Computed values

Q: What does DD-PBE0 on HSE06 geometries give for Au on Si's site next to B on Si's site in diamond cubic Si (Fd-3m) (charge +1, spin 1/2, about C3v symmetry, nucleus: Si with 1 B at 2.06 Å and 3 Si at 2.38 to 2.39 Å, 2.06 Å from the atom with the most spin, mean of 3 alike) (remark: sensitive to the k-mesh; rough, as it's sensitive to the k-mesh; the isotropic part lacks core polarization)?
A: The A$_{iso}$(²⁹Si) is 11.1 MHz and the b(²⁹Si) (A∥ = a + 2b) is -1.01 MHz.

Task: estimate the B2GP-PLYP-D3(BJ)//ωB97X-D3(BJ) result for the gas-phase dissociative ionization e⁻ + InMe2(NEt2) → InMe2⁺ + NEt2 + 2 e⁻ (remark: not checked against measurements).
Answer: reaction threshold energy from thermochemistry at 0 K 8.50 eV

Q: What does LAK on r2SCAN geometries give for an O atom (bonded to 2 In and 2 Zn; 2.74 Å from the defect) at interstitial H (charge +1; as a hydroxyl; nearest metals In at 2.3 Å, Zn at 2.5 Å, In at 2.6 Å, In at 2.6 Å and In at 2.9 Å) in amorphous oxide of In and Zn in the atomic ratio 1:1 (remark: such values missed their lab check; a learned potential made the glass)?
A: The ¹⁷O C_Q is -0.88 MHz.

Q: What does RPBE//rev-vdW-DF2 give for Al/Rh-terminated RhAl(110) with adsorbed CO (remark: the same calculation in rev-vdW-DF2 missed its lab check)?
A: The adsorption energy, with more negative values meaning stronger binding is -1.52 eV and the reaction energy to form it from the gases CH$_{4}$, H$_{2}$O and H$_{2}$ is 1.20 eV.

Task: estimate the r2SCAN+rVV10 result for a short-circuited Mo(110)/Hf$_{0.5}$Zr$_{0.5}$O$_{2}$(001)/Mo(110) capacitor with a polar Pca2_1 film (8 cation planes thick, ordered alloy, bcc Mo strained to fit the film, abrupt single-domain model, polarization counted from cubic fluorite, polarized from bottom to top, with one O vacancy between cation planes 1 and 2 from the bottom, on a site that is fourfold in the bulk, one per 79 Å², neutral cell, planes counted from the interface that the polarization points away from) (remark: not checked against measurements; the defect is spread over several sites).
Answer: mean Bader charge per cation in cation plane 7 2.66 e and mean Bader charge per cation in cation plane 8 2.26 e

Task: estimate the ωB97M-V//PBE0-D3(BJ) result for the gas-phase reaction Fe(dmamp)2 → Fe(dmamp) + dmamp (dmamp: 1-dimethylamino-2-methyl-2-propoxo) (remark: not checked against measurements; the functionals disagree widely; a ground state's spin is unsure).
Answer: bond strength as the dissociation enthalpy at T = 298 K 476.2 kJ/mol, reaction Gibbs free energy at 298 K and 1 bar 410 kJ/mol, reaction Gibbs free energy at 500 K and 1 bar 362 kJ/mol and reaction Gibbs free energy at 700 K and 1 bar 314 kJ/mol

Task: estimate the DFT (r2SCAN) result for the complex formed by a vacant Ga site and Sn substituting for In in GaInO$_{4}$Zn (P2/m, monoclinic) (Ga and Zn ordered in rows, charge -2, on the In site with 6 O at 2.17 to 2.23 Å).
Answer: Bader charge of one O atom 1.0 Å from the defect center -1.23 e, Bader charge of one O atom 2.3 Å from the defect center -1.25 e, O Bader charge (mean of 2 atoms, 2.5 Å from defect centre) -1.29 e, Zn Bader charge (mean of 2 atoms, 2.9 Å from defect centre) 1.32 e, O Bader charge (mean of 2 atoms, 3.0 Å from defect centre) -1.30 e and O Bader charge (mean of 2 atoms, 3.3 Å from defect centre) -1.27 e

Task: estimate the DD-RSH-CAM result for Na substituting for Ge in zincblende GeSi (remark: a further charge may be stable).
Answer: highest thermodynamically stable charge state 0.00 e and minimum stable charge q$_{min}$ -2 e

Q: What does RPBE on r2SCAN geometries give for Ru migration by the vacancy mechanism in Ta2N (P-31m) (on Ta's site, paired with a vacancy of Ta, rich limits set by the pure elements or spontaneous vacancies, ignoring other compounds) (remark: the same calculation in r2SCAN missed its lab check; diffusion in real samples may be far faster)?
A: The activation energy of diffusion with equilibrium vacancies, Ta-rich is 4.93 eV and the activation energy of diffusion with equilibrium vacancies, N-rich is 3.75 eV.

Task: estimate the RPBE result for Zn on Ti's site in C54 TiSi2 (Fddd) (remark: not checked against measurements).
Answer: relaxation volume ΔV$_{rel}$ 2.6 Å3, rate of change of formation energy with (001) in-plane biaxial tensile strain -10 meV/% and formation energy change per unit tensile strain under [100] uniaxial stress 21 meV/%

Task: estimate the r2SCAN+rVV10 on rescaled PBEsol geometries result for the close-packed B-type step (triangular microfacet) on the N-terminated (111) surface of NTi (Fm$\bar{3}$m, cubic) (unreconstructed, one layer high, from the vicinal (331) surface with terraces 6.0 Å wide, lowest-energy edge termination in PBEsol at midway chemical potentials, whose least coordinated atom is N with 3 neighbours, with 0.67 fewer N atoms per period than the crystal and its terraces would have) (remark: such dipoles came out smaller than the few measured ones).
Answer: step dipole per period along the edge (positive values lower the work function) 1.544 D

Q: What does r2SCAN+rVV10 give for the reaction SiMe3(NMe2) → SiMe3* + NMe2* (dissociative adsorption) on bare monoclinic HfO2(-111) (1.31 nm² cell)?
A: The R(Si-O) in the transition-state geometry, new bond is 1.77 Å, the R(N-Hf) in the transition-state geometry, new bond is 2.24 Å, the TS bond length of the Si–N bond that is cleaved is 2.12 Å and the lower bound on ν‡ (imaginary mode, absolute value) is 53 cm-1.

Q: What does DFT (r2SCAN) give for (O$_{2}$)_i in a-InGaO (In:Ga = 2:1) (at a site beside a void where it rests at charge 0 as a triplet O2 molecule, with O bonded to Ga at 2.33 Å, and O bonded to In at 2.41 Å, Fermi level at the conduction band minimum, against O2 gas) (remark: a learned potential made the glass; not checked against measurements, and a related check on crystals missed; without dispersion; one site in one model; includes a lasting rearrangement of the glass)?
A: The formation energy in charge state -2 is 0.41 eV.

Task: estimate the r2SCAN+rVV10 result for the rutile polymorph of TiO$_{2}$ ((101) film strained 50% of the way to the lattice of IrO2, space group P21/c) (remark: not checked against measurements).
Answer: average length of the bonds to titanium 1.952 Å, length of the shortest bond to any titanium atom 1.944 Å, effective co-ordination number of titanium 6, max. Ti displacement from ideal site 0.00 Å and max. O displacement from ideal site 0.03 Å

Q: What does PBE0-D3(BJ) give for the gas-phase reaction Ta(NMe2)5 → TaH(NMe2)4 + MeN=CH2 (remark: not checked against measurements)?
A: The reaction enthalpy ΔH$_{r}$ at T = 298 K is 163.4 kJ/mol and the ΔS(298 K, 1 bar) for the reaction is 196 J/(mol K).

Q: What does r2SCAN ΔSCF on r2SCAN+rVV10 geometries give for a Si atom (in C7H20NSi, which has no bond to the surface; bonded to 3 C and N) of reacted SiMe3(NEt2) (turned into C7H20NSi (with H from the slab, with no bond to the surface)) on a-SiO$_{2}$ (4.1 OH/nm²) (coverage 0.69 per nm²) (remark: not checked against measurements; one small patch, and a learned potential made the glass; the surface is metastable, as it has a lower form; other products may be lower)?
A: The core-level Si 2p3/2 binding-energy shift (relative to Si bonded to N and 3 C in gaseous SiMe3(NEt2)) is 1.06 eV, the initial-state part of the Si 2p3/2 shift (relative to Si bonded to N and 3 C in gaseous SiMe3(NEt2)) is 1.68 eV and the final-state (screening) part of the Si 2p3/2 shift (relative to Si bonded to N and 3 C in gaseous SiMe3(NEt2)) is -0.62 eV.

Q: What does r2SCAN+rVV10 give for the reaction C4H10N* → C4H9* + HN* at a full inhibitor layer of butylamine (bound by BuNH2 → C4H10N* + ½ H2; 6.1 per nm²) on bare (110) face of tungsten (1.48 nm² cell)?
A: The transition-state Bader charge of the reacting W atom is 0.30 e, the transition-state Bader charge of the reacting C atom is -0.06 e and the transition-state Bader charge of the reacting N atom is -1.28 e.

Task: estimate the rev-vdW-DF2 result for CH3CH2CH2 adsorbed on Ni-terminated δ-Ni2Si(100) (axes b < a < c).
Answer: shortest C–Si bond length between adsorbate and surface 1.98 Å, shortest C–Ni bond length between adsorbate and surface 2.24 Å, shortest H–Ni bond length between adsorbate and surface 1.77 Å, C–H bond distance in the adsorbate 1.16 Å and C–C bond length in the adsorbate 1.53 Å

Q: What does B3LYP-D4/C-PCM give for the aqueous cleavage of the Si-N bond of Si(OH)3-N(CH3)2 (a cluster model of SiCN) by HF2⁻ (3 further explicit waters, etchant at 1 mol/L, associative path) (remark: this method missed its lab check; ωB97M-V's Si-N barriers are far below those from measured etch rates)?
A: The Gibbs free energy at 25 °C of the upper point relative to the lower point (points taken from the ωB97M-V barrier) is 39.0 kJ/mol.

Q: What does r2SCAN-D4//ωB97X-D3(BJ) give for the gas-phase dissociative ionization e⁻ + ZrCp(NH2)2 → Zr(NH2)2 + Cp⁺ + 2 e⁻ (remark: not checked against measurements; a ground state's spin is unsure)?
A: The reaction threshold energy from thermochemistry at 0 K is 12.62 eV.

Q: What does r2SCAN+rVV10 give for w-AlN:Gd with Gd at 8.33% of cation sites ((0001) film at -1% biaxial strain, one quasi-random Al44Gd4N48 cell)?
A: The ECN(Al) is 4.0, the average bond distance of Al to its bonded neighbors is 1.891 Å, the ECN(Gd) is 4.0, the average bond distance of Gd to its bonded neighbors is 2.207 Å, the ECN(N) is 3.8 and the average bond distance of N to its bonded neighbors is 1.898 Å.

Task: estimate the PBE0-D3(BJ) on r2SCAN+rVV10 geometries result for one Ne atom in amorphous SiO$_{2}$ with one OH group per six Si atoms (Si$_{36}$O$_{75}$H$_{6}$ model) (at one cell's lowest site, centred 3.01 Å from the nearest atom of the undisturbed glass, closest contact Ne to H 3.01 Å) (remark: not checked against measurements; the glass is a bond-switching model).
Answer: dissolution energy (referenced to the free gas, negative if favorable) -0.09 eV

Q: What does a collision-limit estimate on PBE0-D3(BJ) give for the gas-phase reaction Ag(allyl) → Ag + allyl (remark: not checked against measurements)?
A: The upper limit of log10 k∞ (k∞ in s⁻¹) at 200 °C is 3.0, the upper limit of log10 k∞ (k∞ in s⁻¹) at 300 °C is 5.2 and the upper limit of log10 k∞ (k∞ in s⁻¹) at 400 °C is 6.7.

Task: estimate the r2SCAN+rVV10//rev-vdW-DF2 result for CHNH$_{2}$(ad) → CNH$_{2}$(ad) + H(ad) on β-Mo$_{2}$N(001) (Mo/N-terminated) (remark: the same calculation in rev-vdW-DF2 missed its lab check).
Answer: activation barrier relative to the adsorbed reactant 0.28 eV

Q: What does DFT (r2SCAN) give for Au_Al-V_Al pair in AlAu (P2$_{1}$/m, monoclinic) (cell with β = 92°) (remark: this method missed its lab check on diffusion in compounds; a lower path may exist)?
A: The energy barrier for defect migration across (100) is 0.98 eV, the Q = E$_{f}$ + E$_{m}$ across (100), stoichiometric crystal, 300 °C is 2.76 eV, the migration barrier counted from the lowest metastable state on its path across (100) is 0.81 eV, the migration energy E$_{m}$ (∥ b) is 0.71 eV, the activation energy for diffusion along b (formation + migration), stoichiometric crystal at 300 °C is 2.49 eV and the E$_{m}$ (∥ b) from the lowest metastable minimum on the path is 0.42 eV.

Task: estimate the scalar-relativistic r2SCAN result for an isolated Li⁰–Os⁰ atom pair (lowest electronic state found, spin-unrestricted).
Answer: ⟨S^2⟩ at 1.5 Å separation 3.82, ⟨S^2⟩ at 1.6 Å separation 3.81, ⟨S^2⟩ at 1.8 Å separation 3.80 and ⟨S^2⟩ at 2 Å separation 3.80

Task: estimate the B2GP-PLYP-D3(BJ)//ωB97X-D3(BJ) result for the gas-phase dissociative ionization e⁻ + ZnH(NH2) → ZnH + NH2⁺ + 2 e⁻ (remark: not checked against measurements).
Answer: reaction threshold energy from thermochemistry at 0 K 14.68 eV

Task: estimate the r2SCAN ΔSCF on HSE06 geometries result for a C atom (bonded to 4 Si at 1.86 to 1.91 Å; 2.2 Å from the defect's centre; 3.8 Å into the 4H-SiC from the interface at the Si face (0001) of 4H-SiC) at interstitial H (charge -1; 2.5 Å into the 4H-SiC from the interface at the Si face (0001) of 4H-SiC) in a stack of SiO$_{2}$ on 4H-SiC(0001) and (000-1) (remark: atoms' shifts narrowly missed their lab check; one small model of the interface).
Answer: ΔBE(C 1s) vs. the interior average of defect-free 4H-SiC -0.64 eV

Q: What does ωB97M-V/SMD//B3LYP-D4 give for aqueous acid attack by H$_{3}$O⁺ on cluster-modeled low-k organosilicate (Si(CH$_{3}$)(OH)$_{2}$-OSiH$_{3}$) with hydrolytic Si-O bond rupture (3 further explicit waters, etchant at 1 mol/L, associative path) (remark: this method missed its lab check; the change with temperature is unreliable; probably too high, as the hydronium must stay beside the bond)?
A: The ΔG‡ at 80 °C (maximum rise in G from the reactants or any prior minimum) is 98.6 kJ/mol, the log10 of the Eyring rate constant per bond (s⁻¹) at 80 °C and 1 M etchant is -1.7, the ΔG‡ at 160 °C (maximum rise in G from the reactants or any prior minimum) is 114.2 kJ/mol and the log10 of the Eyring rate constant per bond (s⁻¹) at 160 °C and 1 M etchant is -0.8.

Q: What does BEEF-vdW on rev-vdW-DF2 geometries give for an ordered monolayer of the thiol C12H10S (R-SH → RS* + ½ H2, R = biphenyl-4-yl) on Ru(0001) (clean surface) (3.97 molecules per nm², 2 per cell) (remark: not checked against measurements)?
A: The per-molecule reaction energy ΔE$_{r}$ (from the uncoated surface and gaseous reactant, ΔE$_{r}$ < 0 favorable) is -2.29 eV and the work function of the bare surface is 5.24 eV.

Q: What does LAK on r2SCAN geometries give for an O atom (bonded to 4 Zn; 2.86 Å from the defect) at an O vacancy holding one H (charge +1; as H on metal; the missing O was bonded to 4 Zn; nearest metals Zn at 1.7 Å, Zn at 2.1 Å, Zn at 2.7 Å, Zn at 2.7 Å and Ga at 3.2 Å) in amorphous Ga-Zn oxide (Ga:Zn = 1:5) (remark: such values missed their lab check; a learned potential made the glass)?
A: The ¹⁷O C_Q is -2.35 MHz.

Q: What does optB88-vdW//r2SCAN+rVV10 give for the reaction Ru(tmm)(CO)3 → Ru(tmm)(CO)2* + CO* (Ru(tmm)(CO)3 = tricarbonyl(trimethylenemethane)ruthenium) at a full inhibitor layer of trichloro(propyl)silane (bound by Si(nPr)Cl3 → SiC3H7Cl2* + Cl*; 2.0 per nm²) on bare (111) face of copper (1.48 nm² cell) (remark: not checked against measurements; a spectator ligand has slipped on or left its metal; the inhibitors move aside, over an unknown barrier)?
A: The ΔE$_{TS}$ (vs. separated reactants) is 1.51 eV, the transition-state energy relative to the adsorbed state is 2.19 eV, the transition-state energy difference between the inhibited and uninhibited surfaces (inhibited − uninhibited, each at its best site) is 1.55 eV and the reaction energy from the separated reactants to the adsorbed products is 1.50 eV.